Computed values

MnCo2B [Pnma], (021) surface by r2SCAN -> surface energy 2.71 J/m2
La2MgSiN4 [P21/m] by r2SCAN+rVV10 -> energy of formation -1.52 eV/atom
SrTh(BO₃)₂ [Pmc2₁, #26] by HSE06 -> volume 12.3 Å³/atom
Mn₂Ni₃Ga [I4/mmm, #139], (101) surface plane by r2SCAN -> surface energy 2.07 J/m2
Li₂AgMg₂In₃S₈ [P-4, #81] by r2SCAN -> shear modulus 18 GPa, Young's modulus 48 GPa
Cu₂₁Mn₃Si₃O₁₂(PO₄)₅ [P1, #1] by r2SCAN -> Young's modulus 61 GPa
Na₂PdPtIn [Imm2, #44], (100) surface plane by RPBE (remark: on (100), C next to Pd and Pt, O to In and Na) -> barrier to splitting adsorbed CO2 in RPBE 1.83 eV, barrier to splitting gaseous CO2 in RPBE 1.37 eV, energy of CO2's fragments side by side in RPBE 1.30 eV, transition-state energy for splitting CO2 in RPBE 1.37 eV
orthorhombic Bi₂Se₃ by r2SCAN+rVV10 -> density 7.65 g/cm³, energy above competing phases 11 meV/atom, cohesive energy 3.07 eV/atom; vs measured: Bi2Se3 (R-3m): cohesive energy 2.62 eV per atom (heats of formation); Bi2Se3 (paraguanajuatite, R-3m): density 7.704 g/cm³ (X-ray density from synthetic cell, X-ray cell)
Ti5B2O3 [Cmmm] by r2SCAN -> bulk modulus 221 GPa
ordered In₀.₅Ga₀.₅Bi [I-42d, #122] by r2SCAN+rVV10 -> bulk modulus 41 GPa
TiS [P-6m2, #187], (10-11) surface plane by r2SCAN -> surface energy 1.57 J/m2
ordered Ba₀.₂₅Sr₀.₇₅Mg₂N₂ [P2/m, #10] by r2SCAN+rVV10 -> energy of formation -0.90 eV/atom
Li₂NiZnSb₂ [I-42d, #122] by r2SCAN -> bulk modulus 63 GPa
Li₄DyAl₈ [I4/mmm, #139], face: (0 0 1) by a learned potential, on slabs that it relaxed and DFT didn't -> mean surface energy of the equilibrium shape, from slabs that a learned potential relaxed and DFT didn't 1.04 J/m², share of the equilibrium shape on its main form of face, from slabs that a learned potential relaxed and DFT didn't 27 %, flatness of the equilibrium shape, from slabs that a learned potential relaxed and DFT didn't 1.14, elongation of the equilibrium shape, from slabs that a learned potential relaxed and DFT didn't 1, sphericity of the equilibrium shape, from slabs that a learned potential relaxed and DFT didn't 0.98, share of the equilibrium shape on {001}, from slabs that a learned potential relaxed and DFT didn't 2 %
MnIn₂Ga₈HfF₃₆ [C2, #5] by r2SCAN (remark: the magnetic order is undecided) -> largest atomic moment 4.24 μB, magnetisation 0.10 T, lead of parallel spins over the best other order 0.0 meV per magnetic atom
Mo₂NiPt₃ [Pmmn, #59], neutral vacant Ni site by r2SCAN -> change of the net moment by a vacancy 0.00 μB
Ca₁₂Mg₅AuIr₆O₃₆ [P-1, #2] by r2SCAN -> energy of formation -2.21 eV/atom
Ge(SeO₃)(TeO₃) [P2₁3, #198], (201) surface plane by r2SCAN+rVV10 -> surface energy 1.05 J/m2
VB₂ [C2/m, #12], (001) surface plane by r2SCAN -> surface energy 1.60 J/m2
α-Sm2S3 [Pnma], (100) surface by the study of adsorption in HSE06 (starting from r2SCAN's structures) -> adsorption energy of CO by HSE06 -0.32 eV
GeSi₄H₂I [C2/m, #12] by r2SCAN+rVV10 -> bulk modulus 25 GPa
ZnC2O4·2H2O [C2/c] by r2SCAN+rVV10 -> shear modulus 17 GPa, Young's modulus 44 GPa
BiGaWO₆ [P31c, #159], N substituting for O by the study of a defect (r2SCAN, against HSE06's band edges) -> defect's formation energy in mid-gap, under the growth that favours it 2.44 eV
SrIrIn₂ [Cmcm, #63] by rev-vdW-DF2 -> net moment 0.00 μB/atom